## C1 N3 V4 in Pmm2, cell parameters taken from Ta<sub>4</sub>CN<sub>3</sub>
PBEsol results
electron-phonon coupling parameter: 0.498
conduction-electron mean free path at 300 K: 1.667 nm

## ordered In<sub>0.8</sub>Ga<sub>0.2</sub>P in I-4, -1.5% strain applied along the [100] axis
r2SCAN+D3(BJ)-ATM results
theoretical band-gap energy: 1.26 eV
experiment: unstrained In0.8Ga0.2P (alloy, F-43m): band gap 1.54 eV (single crystal, 300 K, direct, absorption)

## Ca1 S4 Se2 Zn5 in P3m1
optB86b-vdW results
direction-averaged hole mass m<sub>h</sub> (harmonic mean): 0.496 m_e

## PdAg7 in Fm-3m
HSE06 results
bulk elastic modulus: 96 GPa

## Hf2N2O in I4/mmm
SevenNet-l3i5 (machine-learned potential) results
volume per atom: 17.4 Å³ per atom

## CuAgAl2C2O2Cl8 in P1, +0.75% uniaxial strain along [010]
r2SCAN+D3(BJ) results
remark: without LO-TO splitting
highest optical phonon frequency at Γ: 2201 cm^-1

## Co1 Hf2 Ir1 Si4 Zr2 in C222
LDA results
remark: doubtful: it includes the strain energy of another functional's geometry
enthalpy of formation: -0.60 eV per atom

## Au1 Cu2 Ni1 in R3m
EAM (force field) results
C44: 29.38 GPa
VRH Poisson's ratio: 0.400
aggregate compressional wave velocity V<sub>P</sub>: 3.713 km/s
polycrystalline transverse sound velocity: 1.516 km/s
elastic Debye temperature θ<sub>D</sub>: 215.7 K

## Ir1 Rb1 S2 in R3m
TASK results
direction-averaged hole mass m<sub>h</sub> (harmonic mean): 0.955 m_e

## LaNi in Cmcm
r2SCAN results
N(E) within ~0.2 eV of E<sub>F</sub>: 0.828 states/eV per atom
average Fermi velocity: 4.001 10⁵ m/s
ħω_p (directional average): 4.482 eV
orientation-averaged ρλ product: 12.07 10⁻¹⁶ Ω m²

## ordered CsNaMg<sub>0.5</sub>Zn<sub>0.5</sub>O<sub>2</sub> in C2
r2SCAN+D3(BJ)-ATM results
remark: doubtful
direction-averaged hole mass m<sub>h</sub> (harmonic mean): 2.126 m_e

## Mo1 Pt2 Zn1 in P4/mmm, cell parameters taken from MoRh<sub>2</sub>Zn
PBEsol results
lowest q = 0 optical phonon frequency ν<sub>opt</sub> (minus sign if imaginary): 112.2 cm^-1

## InAlSb2 in P-4m2, -0.8% biaxial strain in the (001) plane
HSE06 results
theoretical minimum direct energy gap: 1.179 eV
E(ε) − E(0): 0.995 meV per atom
average in-plane stress (tensile positive): -0.629 GPa

## BaSrCa2O4 in Cmmm
PBEsol+D3(BJ) results
enthalpy of formation: -2.92 eV per atom

## Cl1 F3 K2 Pd1 in Amm2
WC results
enthalpy of formation: -1.95 eV per atom

## Ag2 Au3 in C2/m, +2.4% biaxial strain parallel to (001)
HSE06 results
N(E) within ~0.2 eV of E<sub>F</sub>: 0.219 states/eV per atom
average in-plane stress (tensile positive): 2.527 GPa

## K2GeF6 in Fm-3m
r2SCAN results
remark: doubtful
direction-averaged hole mass m<sub>h</sub> (harmonic mean): 4.575 m_e

## Ca2 In1 in I4/mmm
r2SCAN results
remark: doubtful
e-ph resistivity at 300 K (I ∥ ab): 32.35 μΩ-cm
electron-phonon coupling parameter: 0.473

## Ca1 Co1 Ir1 Si2 in I-4m2
HSE06 results
lowest q = 0 optical phonon frequency ν<sub>opt</sub> (minus sign if imaginary): 185.4 cm^-1

## Bi1 O1 Sb1 Se2 in Cmc2<sub>1</sub>
PBEsol results
volume per atom: 23.0 Å³ per atom

## Ti2SSe3 in C2/m
rVV10 results
remark: without LO-TO splitting
highest optical phonon frequency at Γ: 326 cm^-1

## Al3 Ga1 Sr1 Y1 in R3m
r2SCAN results
N(E) within ~0.4 eV of E<sub>F</sub>: 0.482 states/eV per atom
maximum zone-centre vibrational frequency of the computational cell: 338.0 cm^-1
formation energy referenced to the F-43m phases of SrYAl<sub>4</sub> and SrYGa<sub>4</sub>: -7.531 meV per atom

## CdZn2SeTe2 in P2
PET-OMat-S (machine-learned potential) results
volume per atom: 26.5 Å³ per atom

## ordered Rb<sub>0.5</sub>K<sub>2.5</sub>P in P3m1
PBEsol results
enthalpy of formation: -0.22 eV per atom